Simulation summary

ZrCoGe3 [Pbcm] / r²SCAN / bulk modulus B: 129 GPa
rhombohedral NpO₂F₂ (neptunyl(VI) fluoride) [#166] / r2SCAN+rVV10 / heat of formation: -3.24 eV per atom
hexagonal Sr₄Pd₅Zn₃ [#187], S in an interstitial position / r²SCAN (remark: with one Zn atom pushed out of its site) / ΔV_rel(S_i): 25.6 Å³
monoclinic Nb₃C₂(201̄) slab [#12] / r²SCAN / workfunction: 3.81 eV